Sc at the Σ13(510)[001] symmetric tilt GB in bcc Mo, substituting for Mo, 1.32 solute atoms per nm²
functional: r2SCAN meta-GGA
shortest Sc-Mo distance: 3.01 Å
Bader charge of the Sc solute: 1.50 e
expansion normal to the boundary, relative to the clean one: 0.08 Å